DFT (r2SCAN) predicts that N at the Σ3 (111)[1-10] symmetric tilt grain boundary in fcc Ir (substituting for Ir 0.4 Å from the boundary plane, one solute atom per 0.77 nm²) (remark: this method missed its lab check; the solute relaxes over 1 Å off that site) has an impurity segregation energy, bulk Ir interstitial site as zero (negative = exothermic segregation) of 0.73 eV.